r2SCAN meta-GGA run on Eu2Cu2In (Immm, no. 71) finished: lowest optical phonon at the zone centre (negative if imaginary) = 86.43 cm⁻¹
r2SCAN meta-GGA run on LuCo2Ge2 (I4/mmm, no. 139), uniaxial [001] strain of +3% (remark: doubtful) finished: lowest optical phonon at the zone centre (negative if imaginary) = 98.84 cm⁻¹
r2SCAN meta-GGA run on Co2NiSi3P6 (C2, no. 5), (010) biaxial strain, ε∥ = +2.4%, ε⊥ = 0 finished: lowest optical phonon at the zone centre (negative if imaginary) = 82.30 cm⁻¹
GGA-PBEsol run on zinc blende gallium nitride (F-43m, no. 216), +2% (110) biaxial strain finished: lowest optical phonon at the zone centre (negative if imaginary) = 500.9 cm⁻¹, mean lattice thermal conductivity at 300 K = 162.0 W/(m K), mean lattice thermal conductivity at 300 K with a single isotope of each element = 220.0 W/(m K); vs expt.: unstrained GaN (wurtzite, P63mc): thermal conductivity 2.25 W/(cm K) (300 K)
r2SCAN+D3(BJ) run on ZrSn2Se4Te2 (P3m1) finished: lowest optical phonon at the zone centre (negative if imaginary) = 16.44 cm⁻¹
SevenNet-0 (machine-learned potential) run on Zn3CoN (P4/mmm), -1% uniaxial strain along [001] finished: lowest optical phonon at the zone centre (negative if imaginary) = -61.90 cm⁻¹
GGA-PBEsol run on GeSb2Se2Te2 (R-3m, no. 166) finished: lowest optical phonon at the zone centre (negative if imaginary) = 33.69 cm⁻¹
HSE06+D3 run on silicon diselenide (SiSe2) (Ibam, no. 72) finished: lowest optical phonon at the zone centre (negative if imaginary) = 41.59 cm⁻¹
GGA-PBEsol run on Ga2Al4N5P (P3m1, no. 156) finished: lowest optical phonon at the zone centre (negative if imaginary) = 68.62 cm⁻¹
GGA-PBEsol run on NiZnSi (Imma, no. 74) finished: lowest optical phonon at the zone centre (negative if imaginary) = -166.3 cm⁻¹
HSE06 hybrid DFT run on CaZrIr2 (P4/mmm), -1.5% biaxial strain in the (001) plane finished: lowest optical phonon at the zone centre (negative if imaginary) = 91.30 cm⁻¹
GFN1-xTB (tight binding) run on Al4NP3 (P-4m2, no. 115) finished: lowest optical phonon at the zone centre (negative if imaginary) = 98.43 cm⁻¹
HSE06 hybrid DFT run on CaAl2O4 (P6322) finished: lowest optical phonon at the zone centre (negative if imaginary) = -175.1 cm⁻¹
PET-OMAD-S (machine-learned potential) run on Sc3In (P63/mmc, no. 194), fixed Ti3In cell finished: lowest optical phonon at the zone centre (negative if imaginary) = 136.4 cm⁻¹
PET-MAD-S 1.6+D3(BJ) (machine-learned potential) run on Ba2LuAuO6 (Fm-3m, no. 225) finished: lowest optical phonon at the zone centre (negative if imaginary) = 14.71 cm⁻¹
HSE06 hybrid DFT run on HfMnIrRh (F-43m, no. 216) finished: lowest optical phonon at the zone centre (negative if imaginary) = 157.5 cm⁻¹